Simulation summary

At the PET-OMAD-S (machine-learned potential) level, Hf2TiSnSe8 (space group C2/m) (remark: doubtful: it includes the strain energy of another functional's geometry) shows an enthalpy of mixing ΔH_mix from the P-3m1 end members HfSnSe₄ and HfTiSe₄ of 18.19 meV per atom.